Simulation summary

PuBa2Rb3O6 (space group C2/m)
functional: r2SCAN+U
electrons per atom (filled shells, Pu 5f): 4.6
band centre from the valence band top (filled shells, Pu 5f): -1.56 eV
electrons per atom (filled shells, O 2p): 5.1
band centre from the valence band top (filled shells, O 2p): -1.76 eV